3C-SiC (F-43m) with In on 3.7% of the C sites (1.8×10²¹ cm⁻³), periodic array of neutral dopants, at the undoped r2SCAN lattice, no spin-orbit coupling / r²SCAN (remark: not checked against measurements) / spin splitting at the bottom of the conduction band (E_minority − E_majority) 0.024 eV